First-principles data

r2SCAN + SOC + Boltzmann transport with a constant relaxation time predicts that Nb3Si [I-4] (DFT-r2SCAN optimised crystal structure) (remark: the same calculation in r2SCAN missed its lab check on Hall coefficients for a constant mean free path; a component's sign depends on the scattering that is assumed) has a low-field Hall coefficient R_0 for H ∥ a at T = 295 K of -2.23 ×10⁻¹⁰ m³/C, a normal Hall coefficient at 295 K in a weak magnetic field parallel to c (negative for n-type conduction) of 6.24 ×10⁻¹⁰ m³/C and an ordinary ⟨R_H⟩ (295 K, B → 0, orientation average) of 0.590 ×10⁻¹⁰ m³/C.